First-principles data

Compound & Symmetry & Case & Theory & Remark & Isotropic component of the ⁹¹Zr hyperfine tensor [MHz] \\
\hline
monoclinic zirconium(IV) oxide & P2₁/c & Ir_Zr, charge +1, spin 1, about C1 symmetry, nucleus: Zr with 7 O at 2.04 to 2.39 Å, 3.37 Å from the atom with the most spin & HSE06 & hardly checked against measurements for such a metal; the ground state is unsure; the isotropic part is numerically unsure by about 3 MHz; the isotropic part lacks core polarization & -8.49 \\